Calculated properties

r2SCAN+rVV10 gives the band of the bend of OH bonded to Si (mixed with the Si-O stretch of OH bonded to Si; motion of the slab's own bonds; 2 modes per cell) at the reacting site before the step O-HfI3* + H → O-HfI2* + HI (earlier: HfI4 binds at O-H and loses I as HI) on SiO2(101) (α-cristobalite, 4.9 single silanols/nm²) (simulation cell of 1.6 nm²) (remark: less sure, as it couples to atoms that were held) a portion of the band attributable to the stated motion of 62 %.